TiIrGe2 in Pmn21
functional: AM05
density of states within about 0.2 eV of the Fermi level: 0.624 states/eV per atom

LiV2OF7 in Cm
functional: PBE+U
formation energy: -2.98 eV/atom

AuCu I, -1% biaxial strain in the (001) plane
functional: r2SCAN+D4
density of states within about 0.2 eV of the Fermi level: 0.298 states/eV per atom
mean Fermi velocity: 11.68 10⁵ m/s

cubic SrVO3 in Pm-3m, spins ferromagnetic
functional: DFT (PBEsol)
remark: doubtful: it includes the strain energy of another functional's geometry
formation energy: -2.87 eV/atom

CuAlTi2O6 in R3
functional: rigid-ion Morse (force field)
bulk modulus: 188 GPa

RuCoNi2Al5 in Pmm2
functional: DFT (r2SCAN)
net magnetic moment: 0.34 μB/atom

ordered Sn0.5Ge0.25Si0.25 in P3m1, -0.75% biaxial strain in the (0001) plane
functional: PET-OMAD-S (machine-learned potential)
lowest optical phonon at the zone centre (negative if imaginary): 39.55 cm⁻¹

Ti2Mo2CN in I-4m2
functional: DFT (PBE)
remark: doubtful: it includes the strain energy of another functional's geometry
formation energy: -0.60 eV/atom